First-principles data

Compound  System  Method  Remark  Energy of the molecule beside the bond before it reacts (relative to the free gas and the empty glass) [eV]
P-doped silica glass (PSG, atomic P/Si = 1/8, Si32P4O74 supercell)  reaction P=O + H2O → P(OH)-OH of one molecule with one P=O bond, at one 1.45 Å P=O bond of the attacked PO4 unit, selected for low transition-state energy, the doubly bonded O bound to 1 P  r2SCAN+rVV10  not checked against measurements; the glass is a bond-switching model  -0.58
hydrogenated amorphous silicon carbonitride (SiCN:H) with 39% H (modelled as Si36N22C28H54)  reaction Si-CH3 + HF → Si-F + CH4 of one molecule with one Si-CH3 bond, at one 1.86 Å bond picked for a low transition state, with the attacked Si bonded to 2 N and 2 C, and the leaving C to 3 H and 1 Si at angles of 110°, 111° and 112° to the bond  r2SCAN on r2SCAN+rVV10 geometries  not checked against measurements; the glass is a bond-switching model  -0.20
organosilica glass (SiCOH) with Si:CH3 = 3:1 (model composition Si30C10O55H30)  reaction Si-O + HCl → Si-Cl + H-O of one molecule with one Si-O bond, one representative site, d(Si–O) = 1.62 Å, ∠Si–O–Si = 137°, attacked Si bound to 4 O, leaving O to 2 Si  rev-vdW-DF2 on r2SCAN+rVV10 geometries  not checked against measurements; the glass is a bond-switching model  -0.10
amorphous SiOCN containing 11 atomic percent hydrogen (modeled as Si40O40N18C10H14)  reaction Si-N + H2 → Si-H + H-N of one molecule with one Si-N bond, attack at Si bearing 2 O and 2 N, on one 1.75 Å bond picked for its low-lying product, the leaving N shared by 3 Si at 125° and 126° to the bond  r2SCAN+rVV10  not checked against measurements; the glass is a bond-switching model  -0.13
Si27C18O45H54 model of porous organosilicate glass (SiCOH) with two methyls for every three silicon atoms  reaction Si-O + HF → Si-F + H-O of one molecule with one Si-O bond, at one 1.63 Å bond selected for a low product energy, attacked Si coordinated by 3 O and 1 C, leaving O by 2 Si, Si–O–Si angle 138°  r2SCAN+rVV10  not checked against measurements; the glass is a bond-switching model  -0.38
Si28B6P4O75 model of BPSG with three B and two P for every 14 Si  reaction Si-O + NH3 → Si-NH2 + H-O of one molecule with one Si-O bond, one site selected for low TS energy, d(Si–O) = 1.63 Å, ∠Si–O–P = 151°, attacked Si with 4 O neighbors, leaving O with 1 P and 1 Si  PBE0-D3(BJ) on r2SCAN+rVV10 geometries  not checked against measurements; the glass is a bond-switching model  -0.53
amorphous SiBCN containing 8 atomic percent hydrogen (modeled as Si28B24N54C8H10)  reaction B-C + NH3 → B-NH2 + H-C of one molecule with one B-C bond, local environment of one bond selected as typical: 1.55 Å long, 2 N and 1 C on the attacked B, 2 B and 2 Si on the outgoing C, whose other bonds lie at 99°, 111° and 118° to it  r2SCAN+rVV10  not checked against measurements; the glass is a bond-switching model; other bonds change too; this glass's gap and easiest reactions may be those of defects  -1.31
organosilicate glass (SiCOH) with CH2 as a quarter of its bridges (modelled as Si32C16O48H32)  reaction Si-O + HBr → Si-Br + H-O of one molecule with one Si-O bond, at one 1.63 Å bond picked for a low transition state, with the attacked Si bonded to 3 O and 1 C, and the leaving O to 2 Si at an angle of 130° to the bond  r2SCAN+rVV10  not checked against measurements; the glass is a bond-switching model  -0.27